DFT results

Compound & Case & Functional & Remark & Thermodynamically stable charge state for all Fermi levels in the gap of amorphous InGaZnO4 [e] \\
\hline
Ga on Si's site near the interface of amorphous SiO2 on amorphous InGaZnO4 (model 2) & 0.6 Å into the amorphous SiO2 from interface 1, at a site bonded to 4 O & TASK & one site in one model; shallow levels aren't counted & -1 \\